MoNb2Zr (Cmmm) / DFT-r2SCAN / calculated band gap 0.0 eV
nitrate of soda (NaNO3) (R32) / DFT-HSE06 / calculated band gap 5.0 eV
AgAuF6 (R-3) / DFT-HSE06 / calculated band gap 1.4 eV
Hf2ZrPd3Zn6 (Imm2) / HISS / calculated band gap 0.0 eV
GaGe2MgSr (I-4m2) / DFT-HSE06 / calculated band gap 0.0 eV
As2Ga2In5P5 (R3m) / DFT-HSE06 / calculated band gap 0.9 eV
Hf2O9Pb3Sn (P3m1) / M08-HX / calculated band gap 7.0 eV
GaTi3Zn2 (P4/mmm), -0.75% isotropic strain within the (001) plane / DFT-HSE06 / calculated band gap 0.0 eV